1L AgGaP$_{2}$Se$_{6}$ (CuInP$_{2}$S$_{6}$ prototype), nonpolar reference, fully relaxed / r2SCAN+rVV10 (remark: not checked against measurements; it has no polar well) / ΔE relative to the polar state 0.0 meV per 10-atom cell
1L AgInP$_{2}$Se$_{6}$ (CuInP$_{2}$S$_{6}$ prototype), zero polar displacement, clamped to the polar-phase cell / LDA (remark: not checked against measurements) / ΔE relative to the polar state 1.87 meV per 10-atom cell
1L CuLaP$_{2}$S$_{6}$ (CuInP$_{2}$S$_{6}$ prototype), in a form with the mobile ion in the middle plane, moved towards the phosphorus, on the polar form's lattice / PBEsol (remark: not checked against measurements) / ΔE relative to the polar state 214.40 meV per 10-atom cell
a CuInP2S6-type monolayer of CuYP2Se6, in a form that is antipolar, with alternate rows of cells reversed, on the polar form's lattice / LDA (remark: not checked against measurements) / ΔE relative to the polar state -118.70 meV per 10-atom cell
a CuInP2S6-type monolayer of AgLaP2Se6, in a form with no polar shift, on its own relaxed lattice / r2SCAN+rVV10 (remark: not checked against measurements) / ΔE relative to the polar state 104.12 meV per 10-atom cell